DFT results

## LaCoRh (Imma)
HISS results
remark: not the ground state
magnetization M: 0.63 μ_B/atom

## LiMnSb (P4/nmm)
DFT-HSE06 results
remark: not the ground state
magnetization M: 1.67 μ_B/atom

## HfW₂TiO₈ (Imm2, No. 44), at the lattice parameters of HfZr₂TiO₈
TASK results
magnetization M: 0.17 μ_B/atom

## SrCuFeB₂ (I-4m2, No. 119)
DFT-PBEsol results
magnetization M: 0.05 μ_B/atom

## VRu2Si (Fm-3m)
DFT (LDA) results
remark: not the ground state
magnetization M: 0.10 μ_B/atom

## CoPdNi4 (P3m1), +2.4% uniaxial strain along [11-20]
DFT-r2SCAN results
magnetization M: 0.86 μ_B/atom

## NaRuPb2O6 (R3)
DFT-HSE06 results
remark: doubtful: it relaxed to a cell whose proportions differ from the given one's by over 8%
magnetization M: 0.30 μ_B/atom

## SbFeO₃ (Pm, No. 6)
TM results
remark: not the ground state
magnetization M: 1.00 μ_B/atom

## Ni₃In₂Ge (P6/mmm, No. 191), at the lattice parameters of Ni₃In₂Sn
HISS results
magnetization M: 0.12 μ_B/atom

## full-Heusler CrCo₂Al, under biaxial strain of +2% in the (001) plane
DFT-r2SCAN results
magnetization M: 0.75 μ_B/atom
measured: unstrained CrCo2Al (Fm-3m): saturation moment per atom 0.388 μB

## Fe₄Ga₃ (I4/mmm, No. 139)
MS-PBEl results
magnetization M: 1.37 μ_B/atom

## PdPtNi₂ (P4/mmm, No. 123)
DFT (LDA) results
magnetization M: 0.37 μ_B/atom